First-principles data

Formula & Symmetry & Case & Theory & Remark & Result \\
\hline
Ti4IrAu & P4/mmm & - & PBEsol & - & volume 15.8 Å³ per atom \\
CaMgSc4O8 & R3m & - & r²SCAN+D3(BJ) & - & calculated widest gap near the Fermi level 4.385 eV; calculated gap between filled and empty levels 4.385 eV \\
cubic tantalum carbide & - & - & vdW-DF-cx & - & density of states within about 0.4 eV of the Fermi level 0.315 states/eV per atom \\
SrPt3P & C2/m & Ba atom occupying a Sr lattice site (Ba_Sr), 1 in 6 & r2SCAN & doubtful: the cells may differ in a second way, such as a distortion that only some of them made, so their differences needn't come from the stated change & density of states within about 0.4 eV of the Fermi level 0.326 states/eV per atom \\
PdAg2 & I4/mmm & (001) face, 17.8 Å film & PBEsol & - & density of states within about 0.2 eV of the Fermi level 0.361 states/eV per atom \\
Ru2Co3Ni & P3m1 & (11-20) face, 7.8 Å film & HSEsol & doubtful: the cells may be in different spin or electronic states, so their differences needn't come from the stated change & density of states within about 0.2 eV of the Fermi level 0.385 states/eV per atom; spin polarisation near the Fermi level 2.51 % \\
SrMgAl4 & P6/mmm & - & PBEsol & - & elastic constant C33 67.93 GPa; elastic constant C44 21.60 GPa; Poisson's ratio (Hill average) 0.278; longitudinal speed of sound in a polycrystal 5.303 km/s; transverse speed of sound in a polycrystal 2.940 km/s; elastic Debye temperature 348.4 K \\
A15 V3Ir & Pm-3n & - & vdW-DF3-opt2 & - & density of states within about 0.4 eV of the Fermi level 0.863 states/eV per atom \\